a single Co adatom on Cu(100) with Al in a quarter of its top layer by r2SCAN+rVV10 (remark: not checked against measurements; the added element's arrangement is assumed) -> activation energy for adatom hopping along the easiest direction 0.664 eV
single molybdenum adatom on molybdenum (110) with germanium on a quarter of the top-layer lattice sites by RPBE (remark: not checked against measurements; the added element's arrangement is assumed) -> activation energy for adatom hopping along the easiest direction 0.849 eV, activation energy for adatom exchange with a surface atom 0.530 eV